ScRuSn (space group P-62m, no. 189), (30-32) face / r²SCAN / surface energy: 1.44 J/m2
Ti2Rh5Al (space group Pbam, no. 55), (201) face / r²SCAN / surface energy: 2.33 J/m2
GeSi2Se6 (space group C2/c, no. 15), (20-1) face / r2SCAN+rVV10 / surface energy: 0.33 J/m2
La2Ni3Ir (space group R-3m, no. 166), (21-31) face, spin polarisation off / r²SCAN / surface energy: 1.27 J/m2